Computed values

With r2SCAN, we obtain for a Ga atom (bonded to 4 O; 3.66 Å from the defect) at an O vacancy holding one H (charge +1; as H on metal; the missing O was bonded to 2 In, 1 Ga and 1 Zn; nearest metals Ga at 1.8 Å, Zn at 2.2 Å, In at 2.6 Å, In at 2.8 Å and Ga at 3.3 Å) in amorphous InGaZnO4 generated with a cooling rate of 270 K/ps (remark: not checked against measurements; a learned potential made the glass; without the cell's charged background, about 0.2 eV higher per unit of positive charge; with the core hole its sign may differ) an initial-state contribution to the Ga 1s binding energy shift from the average over Ga atoms in the defect-free film of 0.06 eV and an initial-state gallium 1s core-electron binding energy minus that of the same atom without the defect of 0.04 eV.
With r2SCAN, we obtain for a Ga atom (bonded to 5 O; to 4 O without the defect; 3.37 Å from the defect) at an O vacancy (charge +2; the missing O was bonded to 3 Ga; nearest metals Ga at 2.1 Å, Ga at 2.1 Å, Ga at 2.3 Å, Ga at 2.7 Å and Ga at 3.1 Å) in Ga2O3 in the amorphous state (remark: not checked against measurements; a learned potential made the glass; without the cell's charged background, about 0.2 eV higher per unit of positive charge; with the core hole its sign may differ) an initial-state contribution to the Ga 1s binding energy shift from the average over Ga atoms in the defect-free film of -0.11 eV and an initial-state gallium 1s core-electron binding energy minus that of the same atom without the defect of -0.13 eV.